Calculated properties

Task: estimate the r2SCAN+rVV10 result for the (110) orthorhombic magnesium silicon nitride surface.
Answer: surface energy 2.34 J/m2